F on O's site in amorphous Ga-Zn oxide (Ga:Zn = 2:1), at an O site originally bonded to Ga at 1.84 Å, Ga at 1.88 Å, Zn at 1.96 Å | HISS (remark: a learned potential made the glass; not checked against measurements; one site in one model; includes a lasting rearrangement of the glass) | reaction energy of filling the O vacancy (negative if favourable) (from ½F2, charge 0 when empty and +1 when filled, Fermi level at the conduction band minimum) -4.16 eV | reaction energy of filling the O vacancy (negative if favourable) (from ½F2, charge +2 when empty and +1 when filled, Fermi level at the conduction band minimum) -6.10 eV
otherwise H-covered Ge(001)-2×1, reaction Br* + H* → HBr(g) (recombinative desorption) at the two atoms of one dimer (Ge-Br and Sn-H), 2.56 nm² cell | RPBE//r2SCAN+rVV10 (remark: not checked against measurements) | reaction energy (to the separated products) 1.20 eV | reaction energy (to the adsorbed products, before desorption) 1.22 eV | desorption energy of the gaseous product -0.02 eV
HfO2 (Pca21), Sr on Hf's site next to Ta on Hf's site, charge 0, spin 1/2, about C1 symmetry, nucleus: Sr with 8 O at 2.31 to 3.05 Å, part of the defect, 2.32 Å from the atom with the most spin | DD-PBE0 on HSE06 geometries (remark: this charge is never the stable one; the electron may be partly the host's own; the isotropic part lacks core polarization) | isotropic ⁸⁷Sr hyperfine coupling a -18.9 MHz | axial ⁸⁷Sr hyperfine coupling b (A∥ = a + 2b) -7.11 MHz
amorphous Ga-Zn oxide (Ga:Zn = 5:1), Ga atom (with a share of the trapped electrons; neighbours O at 1.86, 1.97 and 1.98 Å; nearest metal Ga at 2.51 Å; 1.26 Å from the defect) at an O vacancy (charge 0; the missing O was bonded to 3 Ga; nearest metals Ga at 1.3 Å, Ga at 1.4 Å, Ga at 3.0 Å, Ga at 3.2 Å and Ga at 3.5 Å) | DFT-r2SCAN (remark: a learned potential made the glass; includes a lasting rearrangement of the glass) | gain of s electrons in the atom's sphere (relative to the same atom without the defect) 0.10